Sn₂AuPd₅ (space group Amm2)
functional: PBEsol
formation enthalpy: -0.5 eV/atom